HSE06 hybrid DFT run on 4H-SiC, Al-for-Si substitution (Al(Si)), 4H polytype, charge 0, spin 1/2, on the hexagonal site of Si, about C1 symmetry, nucleus: C with 3 Si at 1.85 to 1.86 Å and 1 Al at 1.99 Å, 3.23 Å from the atom with the most spin (remark: the cell is far too small for this state; sensitive to the k-mesh) finished: isotropic HFCC for ¹³C = 6.27 MHz, anisotropic ¹³C HFC A_aniso (A∥ = A_iso + 2A_aniso) = 8.64 MHz, site spin magnetisation (Voronoi-cell integration) = 0.081 electrons, local s-channel spin population (PAW-sphere projection) = 0.002 electrons, net p-electron spin within the atom's projector augmented-wave sphere = 0.048 electrons